DFT results

r2SCAN predicts that the (310) surface of LiSr4Si4N8F [P4nc] has a surface energy γ of 1.55 J/m².
r²SCAN+rVV10 gives Pr2BiTe (praseodymium bismuth telluride) [I41/amd] a shear modulus G of 32 GPa and a tensile modulus of 82 GPa.
r2SCAN predicts that a (010) slab of ScZn11Al intermetallic [Imm2] has a surface energy γ of 1.12 J/m².
HSE06 predicts that Br2Ca3O6Te2 [C2/m] has a theoretical band-gap energy of 4.62 eV.
G0W0 with spin-orbit coupling gives zincblende zinc sulfide a theoretical band-gap energy of 3.72 eV. In the lab, ZnS (F-43m) shows a band gap of 3.6 eV (β, 0 K).
r2SCAN gives La2Rh4Bi3 [Cmce] a ρ of 11.01 g cm⁻³, an energy relative to competing phases of 44 meV atom⁻¹, a cohesive energy of 4.64 eV atom⁻¹ and a Fermi-level density of states of 0.63 per eV per atom.
r2SCAN predicts that U2Ru5In intermetallic [Pbam] has an incompressibility of 214 GPa.
r²SCAN+rVV10 gives the (110) surface of InGa7Sb8 [F-43m] a depth of the conduction band minimum below the vacuum level in semilocal DFT of 4.15 eV and a semilocal ionization energy of 4.61 eV.
r2SCAN predicts that the (301) surface of CuSbTe [Pnma] has a surface energy γ of 0.34 J/m².
HSEsol gives Al2AsSb [P-4m2] a theoretical band-gap energy of 1.28 eV.
r2SCAN gives a (111) slab of NpNi4Pt intermetallic [F-43m] (remark: on the Np side of (111), O next to Np, H to Ni) a r2SCAN final-state (FS) energy of H2O split into neighbouring adsorbates of -1.76 eV.
optB86b-vdW gives I3La4Te2 [P-3m1] a ρ of 6.07 g cm⁻³, an energy relative to competing phases of 34 meV atom⁻¹ and a Fermi-level density of states of 0.72 per eV per atom.